Simulation summary

[LAK on r²SCAN geometries] amorphous InGaZnO4, Ga atom (bonded to 5 O; to 4 O without the defect; 2.42 Å from the defect) at interstitial H (charge -1; as a hydroxyl; nearest metals Ga at 2.2 Å, Zn at 2.4 Å, Ga at 2.4 Å, In at 2.9 Å and Ga at 3.0 Å) (remark: such values missed their lab check; a learned potential made the glass; metals trap two of the electrons, and in HSE06 such forms are almost never as stable as charge +1; includes a lasting rearrangement of the glass): quadrupole coupling C_Q of ⁷¹Ga = -8.5 MHz